Q: What does GAM give for Al-site Cr (CrAl) (next to 3 C) in Al6C3N2 in R-3m (1 in 18) (remark: doubtful: it includes the strain energy of another functional's geometry)?
A: The substitutional energy is 0.8 eV.

Task: estimate the DFT (PBEsol) result for Ir2PtGe4 in C2/m.
Answer: DOS within ~0.2 eV of EF 0.278 states/eV per atom

Q: What does HISS give for the (110) surface of Co3Ni2Si5 in P4/mmm (3.9 Å film)?
A: The computed band gap is 0.0 eV.

Q: What does r2SCAN meta-GGA give for Ca2Cu3Ge in P63/mmc?
A: The DOS within ~0.4 eV of EF is 0.394 states/eV per atom.